First-principles data

Pd3Sc2Si2 (space group No. 55); r²SCAN; elastic shear modulus: 77 GPa; Young's modulus: 197 GPa
K3Bi2B3O9 (space group No. 14); r²SCANh; average volume per atom: 15.7 A^3/atom
(201)-oriented NiSm3Si2 surface (space group No. 62); r²SCAN; specific surface energy: 1.14 J/m²
LaCN2Br (space group No. 11); HSE06; theoretical Eg: 4.54 eV
orthorhombic CaTiO3 (space group Pnma), temperature: 300; Boltzmann equation in the hybrid HSE06; HSE06-BTE ⟨κl⟩ at 300 K: 3.01 W m⁻¹ K⁻¹; smallest eigenvalue of κ_lat (HSE06, phonon BTE, T = 300 K): 2.89 W m⁻¹ K⁻¹; highest-to-lowest directional ratio of lattice thermal conductivity κl at 300 K obtained by solving the BTE with HSE06: 1.11; average phonon linewidth-to-frequency ratio at 300 K from the Boltzmann transport equation with HSE06: 7.43 %; κC/(κP + κC) at 300 K (phonon BTE, HSE06): 46.51 % [expt.: thermal conductivity = 4.7 W/(m K) (298 K)]
BeLiAs (space group No. 129); ensemble Monte Carlo (on r²SCAN's valleys corrected by HSE06); electron drift velocity vd at E = 100 kV/cm: 1.50 10⁷ cm/s
(150)-oriented CdBa surface (space group No. 63); r²SCAN+rVV10; specific surface energy: 0.54 J/m²
IrY2O6 (space group No. 14); r²SCAN; magnetization M: 0.00 μ_B/atom
Bi2K (space group No. 227); r²SCAN+rVV10; ωp,a: 6.82 eV; ħω_p,b: 6.82 eV; unscreened plasma frequency along c: 6.82 eV; max. eigenvalue of the ωp tensor: 6.82 eV
AsTeSe2 (space group No. 1); HSEsol; average volume per atom: 33.8 A^3/atom
Ti3Sr2O8 (space group No. 35); HSE06; magnetization M: 0.00 μ_B/atom
RbB6 (space group No. 221); Meep, on r²SCAN; wire grid polarizer contrast ratio at 365 nm: 7.9 dB; wire-grid polarizer transmittance at 365 nm: 75 %
RhFe6Ge (space group No. 123); r²SCAN; elastic shear modulus: 62 GPa; Young's modulus: 165 GPa
NiFe5 (space group No. 65); r²SCAN; largest local moment: 3.03 μ_B; magnetic polarization J: 2.45 T; magnitude of the spin polarisation P at the Fermi energy: 49 %; energy advantage of parallel spin alignment over the best alternative arrangement: 147 meV per magnetic atom
chalcopyrite MgSiAs2 (space group No. 122); r²SCAN; heat of formation: -0.42 eV atom⁻¹
elpasolite InNaK2F6; DD-r²SCANH with spin-orbit coupling; theoretical Eg: 11.65 eV
hexagonal MnAs; r²SCAN+DMFT at 600 K with no U on the anions and a fixed double counting, paramagnetic, from the conductivity under 0.5 eV; DMFT plasma frequency from the optical conductivity below 0.5 eV: 3.61 eV
(010)-oriented RuCuO4 surface (space group No. 65); r²SCAN; specific surface energy: 0.70 J/m²
AlAgTe2 (space group No. 122); DD-RSH-CAM with spin-orbit coupling; theoretical Eg: 2.29 eV [expt.: band gap = 2.27 eV (chalcopyrite, direct)]
Sn3Sr9N2 (space group No. 164); r²SCAN, harmonic; minimum optical phonon frequency at q = 0 (r2SCAN, imaginary given as negative): 36 cm^-1; r2SCAN maximum zone-center phonon frequency without the nonanalytic correction: 379 cm^-1; softest cell-doubling zone-boundary phonon in r2SCAN (imaginary frequencies given as negative): 19 cm^-1; r2SCAN most negative phonon frequency (0 if no imaginary modes): 0 cm^-1; highest frequency in the r²SCAN phonon dispersion: 384 cm^-1; phonon DOS centroid (r2SCAN): 131 cm^-1
ZnTiV(PO4)3 (space group R3c); r²SCAN+U; density: 3.43 g/cm3; energy relative to the most stable decomposition products: 16 meV atom⁻¹
Ti4PN3 (space group No. 194); r²SCAN; average volume per atom: 10.7 A^3/atom
CsTh2P3O12 (space group No. 15); r²SCAN; density: 5.84 g/cm3; energy relative to the most stable decomposition products: -40 meV atom⁻¹; E_coh: 6.28 eV atom⁻¹ [expt.: CsTh2P3O12 (monoclinic, Cc): density = 6.014 g/cm³ (X-ray diffraction)]
ZnMgS2 (space group No. 31); r²SCAN; heat of formation: -1.30 eV atom⁻¹